{"compound": "thallium indium selenide (TlInSe)", "space_group": "C2/m", "method": "HSE06", "mean density of states in a window of roughly ±0.2 eV centred on E_F [states/eV per atom]": 0.127}
{"compound": "titanium vanadium selenide (Ti2VSe6)", "space_group": "C2/m", "method": "rev-vdW-DF2", "mean density of states in a window of roughly ±0.2 eV centred on E_F [states/eV per atom]": 0.589, "spin polarization near E_F [%]": 35.82, "maximum site-projected spin moment [μ_B]": 0.568}